DFT results

Q: What does r²SCAN give for AuRh$_{2}$Y (P4/mmm)?
A: The plasma frequency is 4.92 eV, the rms Fermi velocity is 4.58 ×10⁵ m/s, the resistivity times mean free path is 9.97 ×10⁻¹⁶ Ω m², the lowest plasma frequency is 4.66 eV, the highest plasma frequency is 5.04 eV and the resistivity times mean free path along best axis is 9.30 ×10⁻¹⁶ Ω m².

Q: What does r²SCAN give for Ga$_{3}$Cr$_{2}$Ti$_{4}$C$_{3}$ (C2/c)?
A: The energy of formation is -0.61 eV per atom.

Q: What does r²SCAN give for Co$_{5}$TaSc$_{2}$B$_{2}$ (P4/mbm)?
A: The energy of formation is -0.42 eV per atom.

Q: What does r²SCAN give for Be$_{2}$Rb$_{2}$Si$_{6}$O$_{15}$ (Cmc2$_{1}$)?
A: The calculated band gap is 5.53 eV.

Task: estimate the r²SCAN result for Al$_{2}$In$_{3}$Sr$_{3}$ (C2/m).
Answer: states at the Fermi level 0.45 per eV per atom

Q: What does r²SCAN give for In$_{3}$CuLa$_{6}$ (Pnnm)?
A: The energy of formation is -0.40 eV per atom.

Task: estimate the r²SCAN result for GaMn$_{5}$S$_{8}$ (F-43m).
Answer: band centre from the Fermi level (filled shells, S 3p) -3.55 eV

Task: estimate the r²SCAN+U result for PdCu$_{2}$F$_{6}$ (C2/c).
Answer: electrons per atom (filled shells, Cu 3d) 9.1, band centre from the valence band top (filled shells, Cu 3d) -4.54 eV, electrons per atom (filled shells, Pd 4d) 8.4, band centre from the valence band top (filled shells, Pd 4d) -1.45 eV, electrons per atom (filled shells, F 2p) 5.7 and band centre from the valence band top (filled shells, F 2p) -4.77 eV